Simulation summary

crystal & space group & system & theory & remark & electronic DOS in a window of about ±0.4 eV centered on the Fermi energy [states/eV per atom] & degree of spin polarisation around EF [%] & net μ_spin per cell [μ_B] & max. atomic spin moment ms [μ_B] \\
\hline
tetragonal VMnNi14 & P4/mmm & neutral H at an interstitial site, 32 atoms per supercell & v2-sregTM & doubtful & 1.157 & -34.77 & 16.18 & 3.120 \\